Formula & Space group & Case & Method & Shortest Mn–P separation, defect charge 0 [Å] & Mn off-site displacement, q = 0 [Å] & Shortest Mn–P separation, defect charge -1 [Å] & Mn off-site displacement, q = -1 [Å] \\
\hline
zinc blende InP & F$\bar{4}$3m, cubic & substitutional Mn on the In site & HSE06 & 2.45 & 0.03 & 2.46 & 0.05 \\